First-principles data

Calculations on Sc2Ir3Al (P63/mmc) with r²SCAN yield a 450 nm reflectance of 54 %, a 550 nm reflectance of 48 %, a 633 nm reflectance of 52 % and a 650 nm reflectance of 53 %.
With r²SCAN, we obtain for Ag3S2Br2 (C2/m) a 450 nm reflectance of 17 %, a 550 nm reflectance of 11 %, a 633 nm reflectance of 12 % and a 650 nm reflectance of 13 %.
With r²SCAN, we obtain for FeScC₂ (P4/nmm, #129) a 450 nm reflectance of 43 %, a 550 nm reflectance of 50 %, a 633 nm reflectance of 50 % and a 650 nm reflectance of 50 %.
With r²SCAN, we obtain for Pd₃Se (Cmcm, #63) a 450 nm reflectance of 53 %, a 550 nm reflectance of 57 %, a 633 nm reflectance of 55 % and a 650 nm reflectance of 55 %.
With r²SCAN, we obtain for LaAu2GaAl (I-4m2) a 450 nm reflectance of 49 %, a 550 nm reflectance of 56 %, a 633 nm reflectance of 60 % and a 650 nm reflectance of 59 %.
Calculations on Nb3C2 (Fddd) with r²SCAN yield a 450 nm reflectance of 50 %, a 550 nm reflectance of 52 %, a 633 nm reflectance of 52 % and a 650 nm reflectance of 52 %.
With r²SCAN, we obtain for ZrSi2-type LuGe₂ a 450 nm reflectance of 49 %, a 550 nm reflectance of 52 %, a 633 nm reflectance of 59 % and a 650 nm reflectance of 60 %.
Calculations on Al₄Ga₃ZnSr₂ (P4̄m2, #115) with r²SCAN yield a 450 nm reflectance of 61 %, a 550 nm reflectance of 57 %, a 633 nm reflectance of 55 % and a 650 nm reflectance of 55 %.
Calculations on Tl₂Pd₄EuCa (P6̄m2, #187) with r²SCAN yield a 450 nm reflectance of 47 %, a 550 nm reflectance of 53 %, a 633 nm reflectance of 58 % and a 650 nm reflectance of 61 %.
Calculations on Ga₂IrRuSr (I4̄m2, #119) with r²SCAN yield a 450 nm reflectance of 45 %, a 550 nm reflectance of 46 %, a 633 nm reflectance of 48 % and a 650 nm reflectance of 50 %.
Calculations on NiCoZr₆ (Amm2, #38) with r²SCAN yield a 450 nm reflectance of 56 %, a 550 nm reflectance of 60 %, a 633 nm reflectance of 60 % and a 650 nm reflectance of 60 %.
Calculations on NbYSi (I4/mmm, #139) with r²SCAN yield a 450 nm reflectance of 49 %, a 550 nm reflectance of 50 %, a 633 nm reflectance of 48 % and a 650 nm reflectance of 48 %.
With r²SCAN, we obtain for Sr2Ni4Sb3As (P-4m2) a 450 nm reflectance of 30 %, a 550 nm reflectance of 38 %, a 633 nm reflectance of 49 % and a 650 nm reflectance of 50 %.
Calculations on CuRh₅Sc₄ (P4/mmm, #123) with r²SCAN yield a 450 nm reflectance of 38 %, a 550 nm reflectance of 45 %, a 633 nm reflectance of 54 % and a 650 nm reflectance of 55 %.
With r²SCAN, we obtain for TaZr₄Sc₃N₈ (R3̄m, #166) a 450 nm reflectance of 19 %, a 550 nm reflectance of 86 %, a 633 nm reflectance of 91 % and a 650 nm reflectance of 92 %.
Calculations on BaMg2InSn (P4/nmm) with r²SCAN yield a 450 nm reflectance of 51 %, a 550 nm reflectance of 48 %, a 633 nm reflectance of 42 % and a 650 nm reflectance of 41 %.